{"compound": "cubic spinel cadmium indate", "method": "DFT (r2SCAN)", "magnetization M [μ_B/atom]": 0.00}